Calculated properties

Compound & Space group & System & Theory & Result \\
\hline
Ag2CdGeSe4 & I-4 & (103) surface & r²SCAN+rVV10 & surface formation energy 0.52 J/m2 \\
BeHfPt$_5$ & P4/mmm, No. 123 & - & r²SCAN & formation energy -0.88 eV per atom \\